DFT results

| compound | space group | case | functional | remark | result |
|---|---|---|---|---|---|
| HfTa₄C₅ (tetratantalum hafnium pentacarbide) | I4/m, #87 | (001) facet, 4.5 Å film | r2SCAN meta-GGA | - | avg. NN distance r_NN 2.156 Å; vertical distance between the film's topmost and bottommost nuclei 2.301 Å; shortest interatomic distance 2.132 Å |
| MgZn2-type Ni₂U | - | neutral vacancy on the Ni sublattice (V_Ni) (site 2 of 2), 36-atom cell | DFT (PBEsol) | - | average nearest-neighbor outward relaxation at the defect site -0.024 Å; maximum atomic displacement in the host lattice 0.099 Å |
| NiAuAgIn2 | P3m1 | neutral Ag-on-Au antisite, 30-atom cell, from the pure elements | DFT (PBEsol) | - | energy of formation 0.28 eV |
| Ag₆Cu | R-3m, #166 | - | HISS | - | electronic density of states near the Fermi level (within about 0.2 eV) 0.226 states/eV per atom |
| ZrTi2C3 | I4/mmm | (110) surface, 8.9 Å film | BEEF-vdW | - | electron work function 4.31 eV |
| Ir₂Zr | I4₁/amd, #141 | Zr-site Nb (Nb_Zr), 1 in 8 | r²SCAN+SOC | - | electronic density of states near the Fermi level (within about 0.4 eV) 0.563 states/eV per atom |
| CdFrP(100) surface | P4/nmm, #129 | 20.2 Å film | r²SCAN+SOC | doubtful: it includes the strain energy of another functional's geometry | surface energy σ 0.41 J/m² |
| V2NAs | P63/mmc | - | DFT (PBEsol) | - | electronic density of states near the Fermi level (within about 0.4 eV) 0.747 states/eV per atom |
| KIrF₆ (potassium hexafluoroiridate(V)) | R-3m, #166 | (11-20) facet, 11.4 Å film | HSE06 hybrid DFT | - | avg. NN distance r_NN 1.997 Å; vertical distance between the film's topmost and bottommost nuclei 10.51 Å; shortest interatomic distance 1.847 Å |
| BaIr4Si4 | I4/m | - | DFT (PBEsol) | - | stiffness matrix element C33 256.5 GPa; stiffness matrix element C44 68.80 GPa; polycrystalline Poisson's ratio ν (Hill average) 0.344; isotropic aggregate V_P 4.855 km/s; S-wave velocity of the polycrystalline material 2.367 km/s; Debye temperature (elastic) 305.5 K |
| GeInTe₃ | P2₁/m, #11 | - | DFT (PBEsol) | - | lowest ω_opt(Γ) (< 0 if imaginary) 21.52 cm⁻¹ |
| CoNi₂Pd(11-20) surface | P3m1, #156 | 3.9 Å film | HSE06 hybrid DFT | doubtful: it includes the strain energy of another functional's geometry | surface energy σ 1.50 J/m² |
| ScHf4Zn5 | P4/mmm | (101) surface, 9.6 Å film | r2SCAN meta-GGA | - | electron work function 3.89 eV |
| NaBi3O4Br2 | Amm2 | (110) surface, 3.9 Å film | r2SCAN meta-GGA | - | conduction band minimum below the vacuum level 2.75 eV |
| kesterite copper zinc silicon sulfide | - | - | HSE06 hybrid DFT | - | directionally averaged hole effective mass (harmonic mean) 0.938 m₀ |
| MgSO4 | I41/amd | (110) surface, 4.7 Å film | HISS | doubtful: it includes the strain energy of another functional's geometry | surface energy σ 0.43 J/m² |
| B2 AlPd | - | - | HSE06 hybrid DFT | - | theoretical E_gap 0.00 eV |
| Cu3Au-type Ir₃V | - | vanadium-site Mn (Mn_V), 1 in 8 | HSE12 | - | electronic density of states near the Fermi level (within about 0.4 eV) 0.331 states/eV per atom; DOS spin polarization near E_F 21.36 %; total spin moment per cell 4.737 Bohr magnetons; maximum local spin moment 4.219 Bohr magnetons |
| In3GaNAs3 | Cm | (010) surface, 4.0 Å film | r2SCAN meta-GGA | - | theoretical min. direct gap 2.107 eV |
| BeCd4Te5 | Imm2 | (100) surface, 8.9 Å film | r2SCAN meta-GGA | - | conduction band minimum below the vacuum level 3.52 eV |
| Sr4Pb4S4Te3Se | R3m | - | r2SCAN meta-GGA | - | formation energy from the elements -1.41 eV atom⁻¹ |
| C₅Hf₂MoZr₂ | R3m, #160 | neutral vacancy on the Hf sublattice (V_Hf) (site 1 of 2), 30-atom cell | rev-vdW-DF2 | doubtful: the cells may differ in a second way, such as a distortion that only some of them made, so their differences needn't come from the stated change | electronic density of states near the Fermi level (within about 0.4 eV) 0.366 states/eV per atom |
| La₂Lu₃O₉Y | P3m1, #156 | neutral Lu-on-La antisite (Lu_La) (site 2 of 2), 60-atom cell | HSE06 hybrid DFT | - | theoretical maximum bandgap in the neighbourhood of the Fermi energy 4.935 eV; theoretical E_LUMO − E_HOMO 4.935 eV |
| Pt4SSe4Te3 | P1 | P substituting for Se (site 4 of 4), 1 in 8 | r²SCAN+rVV10 | doubtful: the average over energy may be far from the value at the Fermi level itself, and can even change the other way | electronic density of states near the Fermi level (within about 0.4 eV) 0.282 states/eV per atom |
| AlBa₂ | I4/mmm, #139 | neutral native Ba interstitial (Baᵢ), 27-atom cell, Al-rich | DFT (PBEsol) | - | energy of formation 1.33 eV |
| Ti3Cu2O | P4132 | - | r²SCAN+rVV10 | - | electronic density of states near the Fermi level (within about 0.4 eV) 0.896 states/eV per atom |
| La2Ru3RhSi2P2 | C2 | - | PBEsol+DMFT | - | maximum PM-phase persistent d-shell moment 0.038 Bohr magnetons; largest equal-time local magnetic moment of any d shell 1.447 Bohr magnetons; QP mass enhancement 1.061 |
| PSc₅Se₄(100) surface | I4/m, #87 | 8.5 Å film | PET-OMAD-S (machine-learned potential) | - | surface energy σ 0.95 J/m² |
| AgAu₂RhSc₄ | R-3m, #166 | - | r2SCAN meta-GGA | - | formation energy from the elements -0.77 eV atom⁻¹ |
| Ti2PdGe2 | P4/mbm | - | HSE06 hybrid DFT | - | V/N 15.6 Å^3/atom |
| Si2CGe | Pmm2 | neutral Ge vacancy (site 3 of 3), 48-atom cell, from the pure elements | DFT (PBEsol) | - | energy of formation -0.32 eV |
| Ca₂CdI₆ | P-31m, #162 | 2D slab, 1 layer | DFT-LDA | doubtful: it includes the strain energy of another functional's geometry | formation energy from the elements -1.66 eV atom⁻¹ |